Computed values

r2SCAN+U run on delafossite silver ferrite (space group R3̄m), (112̄0)-oriented surface, AgFeO₂-terminated, with AgFeO₂ beneath, from the bulk band edges finished: ionisation energy = 5.3 eV
HSE06 hybrid DFT run on magnesium ferrite (space group Cmcm), (130)-oriented surface, O-terminated, with Mg beneath, from the bulk band edges finished: ionisation energy = 6.0 eV
r2SCAN+rVV10 run on Ag₃RbTe₂ (space group C2/m), (010)-oriented surface, Ag3RbTe2-terminated, with Ag3RbTe2 beneath, from the bulk band edges finished: ionisation energy = 4.3 eV
r2SCAN+rVV10 run on Ba₃OSb₄ (space group P2₁/c), (011)-oriented surface, Sb-terminated, with Sb beneath, from the bulk band edges finished: ionisation energy = 4.5 eV
r2SCAN meta-GGA run on Mg2Al4Si5O18 (space group Cccm), (111) surface, ending in half a plane of O over MgO, from the bulk band edges finished: ionisation energy = 8.0 eV
r2SCAN meta-GGA run on calcium thiogallate (space group Fddd), (010)-oriented surface, S-terminated, with Ga beneath, from the bulk band edges finished: ionisation energy = 6.8 eV
HSE06 hybrid DFT run on tetragonal CsAuI3 perovskite (space group I4/mmm), (001) surface, ending in half a plane of Cs over I, from the bulk band edges finished: ionisation energy = 5.0 eV
HSE06 hybrid DFT run on HZO (space group I4₁md), (101)-oriented surface, terminated by 2 O, with 2 O and HfZr₃ beneath, from the bulk band edges finished: ionisation energy = 8.2 eV
r2SCAN meta-GGA run on BaBi₂O₆ (space group P3̄1m), (0001)-oriented surface, terminated by a half layer of Ba, with 3 O beneath, from the bulk band edges finished: ionisation energy = 5.3 eV
r2SCAN+rVV10 run on dithallium tritelluride (space group C2/c), (001)-oriented surface, Te-terminated, with Tl beneath, from the bulk band edges finished: ionisation energy = 4.5 eV
r2SCAN+rVV10 run on L-SbOF (space group Pnma), (102) surface, ending in Sb over F, O (out of OF), half a plane of Sb and OF, from the bulk band edges finished: ionisation energy = 5.3 eV
r2SCAN+rVV10 run on As₂OSSr₅ (space group P4/mmm), (101)-oriented surface, terminated by a half layer of Sr₂O, with Sr beneath, from the bulk band edges finished: ionisation energy = 2.5 eV
HSE06 hybrid DFT run on Al8O5(BO4)(BO3)3 (space group C2/m), (101) surface, ending in 2 O over O, half a plane of Al2O2B4, Al and 2 O, from the bulk band edges finished: ionisation energy = 8.9 eV
r2SCAN+rVV10 run on Ag₂Ga₂Se₃Te (space group C2), (110)-oriented surface, Ag-terminated, with Se beneath, from the bulk band edges finished: ionisation energy = 5.5 eV
HSE06 hybrid DFT run on CsS₂Sb (space group P2₁/c), (100)-oriented surface, Sb-terminated, with S beneath, from the bulk band edges finished: ionisation energy = 5.1 eV
r2SCAN meta-GGA run on silica (space group Fd3̄m), (111)-oriented surface, terminated by a half layer of O, with Si beneath, from the bulk band edges finished: ionisation energy = 10.5 eV; vs measured: SiO2 (amorphous): ionisation energy = 9.4 eV